An In atom (bonded to 6 O; 3.94 Å from the defect) at interstitial H (charge -1; as H on metal; nearest metals Ga at 1.6 Å, Zn at 1.8 Å, Zn at 2.9 Å, Ga at 3.1 Å and Zn at 3.5 Å) in amorphous InGaZnO4 (a-InGaZnO4) was studied in DFT (r2SCAN) (remark: such values missed their lab check, which had only other elements; a learned potential made the glass; usually not the lowest form at this charge; includes a lasting rearrangement of the glass), where its ¹¹⁵In quadrupolar coupling constant C_Q equals -208 MHz and its quadrupolar asymmetry parameter ηQ equals 0.87.

Within DFT (r2SCAN), an In atom (bonded to 5 O at 2.00 to 2.30 Å) in In-Zn-O in the amorphous phase (In:Zn at. ratio 1:1) (melt-quench model no. 1, without defects) (remark: such values missed their lab check, which had only other elements; a learned potential made the glass) is found to have a ¹¹⁵In quadrupolar coupling constant C_Q of -293 MHz and a quadrupolar asymmetry parameter ηQ of 0.29.

Within DFT (r2SCAN), an In atom (bonded to 6 O at 2.10 to 2.48 Å) in amorphous indium gallium zinc oxide with an atomic ratio of In:Ga:Zn = 5:1:3 (melt-quench model no. 4, without defects) (remark: such values missed their lab check, which had only other elements; a learned potential made the glass) is found to have a ¹¹⁵In quadrupolar coupling constant C_Q of 151 MHz and a quadrupolar asymmetry parameter ηQ of 0.81.

Within LAK on r²SCAN geometries, an In atom (bonded to 6 O at 2.15 to 2.48 Å) in amorphous indium gallium zinc oxide with an atomic ratio of In:Ga:Zn = 2:2:1 (melt-quench model no. 7, without defects) (remark: such values missed their lab check, which had only other elements; a learned potential made the glass; the sign means little, as η is near 1) is found to have a ¹¹⁵In quadrupolar coupling constant C_Q of -176 MHz.